Calculated properties

Q: What does r2SCAN give for MgAl2Se4 (magnesium aluminum selenide) (space group Fd-3m)?
A: The bulk modulus B is 70 GPa.

Task: estimate the r2SCAN result for WMo3N8 (space group P-6m2).
Answer: bulk modulus B 357 GPa

Task: estimate the r2SCAN result for CaCuVOF6 (space group Ima2).
Answer: bulk modulus B 62 GPa

Task: estimate the r2SCAN result for Ni2CoSe6 (space group Pbca).
Answer: bulk modulus B 81 GPa